First-principles data

Formula; Symmetry; System; Method; Remark; Result
AgCaCuLa; F-43m, #216; -; PET-OMAD-S (machine-learned potential); without LO-TO splitting; highest zone-center phonon frequency 169 cm⁻¹
AlScSe3SrTe; Aem2, #39; -; PET-OMAD-S (machine-learned potential); -; bulk modulus 29 GPa
ordered In0.4Al0.6P0.2As0.8; I-4m2, #119; pressure: 2 GPa; PBEsol+D3(BJ); -; calculated smallest direct gap 1.077 eV
T′-CuLa2O4; -; +2% biaxial strain in (001), no Poisson relaxation; PBEsol; -; "resistivity from phonons at 300 K (in the basal plane) 32.81 μΩ cm; electron-phonon coupling constant λ 0.255; electrons' mean free path at 300 K 7.941 nm"